First-principles data

Formula  Symmetry  Method  States at the Fermi level [per eV per atom]
SnVFe2  Fm-3m, #225  DFT (r2SCAN)  0.48
Y6AsS5  C2/m, #12  DFT (r2SCAN)  0.42
Eu2Cl5  C2/c, #15  r2SCAN+rVV10  1.48
In2PtY8  C2/m, #12  DFT (r2SCAN)  0.86